DFT results

reaction C2H2* → 2 CH* on Al-terminated θ-CuAl2(001) precovered with 5.5 N per nm², A = 1.46 nm²
functional: r2SCAN+rVV10//rev-vdW-DF2
remark: the same calculation in rev-vdW-DF2 missed its lab check on clean surfaces' barriers; the surface itself rearranges; the barrier may be too high, as the path starts above the reactants' lowest state; the layer rearranges into a higher form than its reference, and a lower one may exist
activation energy of the reverse reaction from the separately adsorbed products: 2.07 eV

amorphous-phase Zn2SiO4, reaction Zn-O + HF → Zn-F + H-O of one molecule with one Zn-O bond, reaction at one typical 2.05 Å bond, where the attacked Zn has 4 O ligands and the departing O binds 1 Si and 2 Zn at 104° and 116° to that bond
functional: r2SCAN+rVV10
remark: not checked against measurements; a learned potential made the glass; the search is unsure in glasses with a metal
energy of the pre-reaction complex relative to the gas-phase molecule and the bare glass: -0.36 eV